compound	symmetry	case	theory	remark	result
gas-phase dissociative electron attachment e⁻ + InH2(NEt2) → InH(NEt2) + H⁻	-	-	PBE0-D3(BJ)//ωB97X-D3(BJ)	not checked against measurements	0 K thermochemical limit for the reaction 2.31 eV
Ti2Rh6B	Fm-3m	r2SCAN structure	LAK + Boltzmann transport with a constant mean free path	the same calculation in r2SCAN missed its lab check	295 K Hall concentration (unsigned, from the mean Hall coefficient) 49.7 ×10²² cm⁻³; ratio of Hall mobility to mean free path (in nm) at 295 K 0.114 cm2/V·s
a free-standing (0001) film of 4 cation layers cut from wurtzite (P63mc) AlN	-	bare, faces named by its polarization as cut	PBEsol on r²SCAN+rVV10 geometries	not checked against measurements; the film left that phase as it relaxed, and what it became depends on the search	slab energy in excess of the bulk crystal divided by the total area of both surfaces 2.252 J m-2; formation energy E_f with respect to bulk wurtzite (P63mc) 585.5 meV per cation; vacuum level of the positively polarized surface relative to the negatively polarized surface -0.02 eV
gaseous Cu(OAc)⁺	-	doublet, cation of: (acetato)copper	ωB97X-D3(BJ)	-	net atomic charge of copper in the Hirshfeld scheme 0.92 e; Hirshfeld charge on the acetato ligand 0.08 e; Hirshfeld spin population on the Cu atom 0.44; Hirshfeld spin population on the acetato ligand 0.56
amorphous phase of InGaZnO4 (3 K/ps quench)	-	O atom (bonded to 1 In and 2 Ga; 3.63 Å from the defect) at interstitial H (charge -1; as H on metal; nearest metals Zn at 1.6 Å, Zn at 1.8 Å, Ga at 2.8 Å, Ga at 3.0 Å and In at 3.1 Å)	r²SCAN	not checked against measurements; a learned potential made the glass; usually not the lowest form at this charge; without the cell's charged background, about 0.2 eV higher per unit of positive charge; with the core hole its sign may differ	initial-state O 1s binding energy relative to the average for oxygen in the defect-free film 0.12 eV; defect-induced initial-state shift in the O 1s binding energy of the same atom -0.14 eV
the gas-phase reaction MoH4 → MoH3 + H	-	-	PBE0-D3(BJ)	not checked against measurements	enthalpy of bond dissociation at 298 K 233.8 kJ mol⁻¹; reaction entropy change at 298 K, 1 bar 123 J/(mol K)
iridium	Fm-3m, no. 225	freestanding 0.67-nm-thick (111)-oriented thin film, 3 atomic layers	PBEsol on rescaled r²SCAN geometries	not checked against measurements	energy ΔE above the bulk crystalline phase (T = 0 K) 0.713 eV/atom; excess energy per unit nominal surface area at 0 K 2.69 J m-2
anatase-phase TiO2 in which 1 In and 1 Ta replace Ti atoms in a cell of 8 formula units	-	lowest arrangement found, stress-free, space group P-42m, the ideal anatase cell's axes a ≤ b	PBEsol on r²SCAN+rVV10 geometries	this method missed its lab check; its symmetry isn't settled	optical dielectric constant along the a axis 6.26; high-frequency relative permittivity ε_∞ in the b direction 6.26; cc component of the high-frequency dielectric tensor ε_∞ 5.68
Si–Ge bond oxidation by peracetic acid in water (SiH2(GeH3)–GeH3 cluster model of SiGe)	-	3 further explicit waters, etchant at 1 mol/L, one-step oxidation	ωB97M-V/SMD//B3LYP-D4	this method missed its lab check; ωB97M-V's barriers for Ge and SiGe are far above those from measured etch rates	largest free energy barrier at 25 °C measured from the reactants or any preceding minimum 118.4 kJ mol⁻¹; log₁₀(k_TST/s⁻¹) per bond (25 °C, [etchant] = 1 M) -8.0; base-10 logarithm of the second-order rate constant per bond in L/(mol·s) from the Eyring equation at 25 °C and infinite dilution -8.0
interstitial B at the coincidence interface of Si-terminated CoSi2(111) with β-Si3N4(0001)	-	one solute atom per 0.49 nm², matched at 4:1 surface cells, rotated by 0°, Si3N4 strained by -1.2% and -1.2%	RPBE	the same calculation in r2SCAN missed its lab check; an idealized interface, with no sites tried inside the Si3N4; the fracture surfaces are metastable; includes a transfer of charge that parted faces wouldn't have	Δ(2γ_int) per solute atom in the Rice-Wang model, solute on the Si3N4 fracture surface (negative = embrittling) -2.16 eV
clean monoclinic HfO2(-111) surface	-	surface Hf atom (bonded to 6 O, and to Cl of the adsorbate; 1.3 Å below the adsorbate-free surface's top heavy atom; one of 4 alike) beside reacted SiCl4 (split into Cl3Si (on Hf and O) and Cl (on Hf)), coverage 0.76 per nm²	r²SCAN ΔSCF on r²SCAN+rVV10 geometries	its lab check passed, but had no case like this; its calibration, in a metal, may not carry over; other products may be lower; less sure for a transition metal in a compound	Hf 4f7/2 XPS peak position on a binding-energy scale zeroed at the adsorbate-free surface's vacuum level and calibrated with one measured line 21.69 eV
In2O3(111) (bixbyite, Ia-3, fluorinated surface, 3.4 F/nm²)	-	reaction InBr* + F* + SiBr4(g) → InBr2* + SiFBr3(g) at a top In atom (originally bonded to 3 O and 3 F), 1.78 nm² cell	rev-vdW-DF2//r²SCAN+rVV10	not checked against measurements; a state may be metastable	ΔE_uptake of the ligand -0.90 eV
clean Cu(111) surface	-	bis(ethylcyclopentadienyl)ruthenium adsorbed on a full inhibitor layer of hexanethiol (bound by HexSH → C6H13S* + ½ H2; 6.1 per nm²), less one molecule per cell,, 1.48 nm² cell, gas at 10 Pa	transition-state theory on r²SCAN+rVV10	not checked against measurements; with estimated vibrations	base-10 logarithm of the equilibrium fractional coverage of the intact adsorbate at 250 °C, without reactions -8.8
SiH2I2 adsorbed on β-Si3N4(0001) with 6.0 NH2 and 6.0 NH per nm²	-	coverage 0.67 per nm², intact	r²SCAN+rVV10	-	net Bader charge of the adsorbate -0.04 e; ΔE_vac on adsorption 1.62 eV
Pca2_1 ZrO2 (011) slab in vacuum (8 cation layers)	-	polar axis c, with 1 × (O replaced by N on the positive face and O replaced by F on the negative face) per 38 Å² cell	PBEsol on r²SCAN+rVV10 geometries	not checked against measurements	surface formation energy (mean of both faces, relative to the crystal and free HF and NH3 and H2O at 0 K) 1.59 J m-2; energy relative to the bulk monoclinic (P21/c) phase and free HF and NH3 and H2O at 0 K 522.4 meV per cation; E_rel of the parent crystal (reference: bulk monoclinic P21/c) 52.3 meV per cation; vacuum level of the positively polarized surface relative to the negatively polarized surface -0.04 eV
an O vacancy near the interface of amorphous Al2O3 on amorphous InGaZnO4	-	1.2 Å into the amorphous Al2O3 from interface 1, total charge +2, reaction: H in the O vacancy + H on a nearby anion → the vacancy + H2	HSE06 + transition-state theory with a kT/h prefactor	one path at one site in one model; may include a change elsewhere in the stack; not checked against measurements	log10 of the forward rate constant (s⁻¹) from the ZPE-corrected barrier at 125 °C -0.2; log10 of the forward rate constant (s⁻¹) from the ZPE-corrected barrier at 400 °C 5.4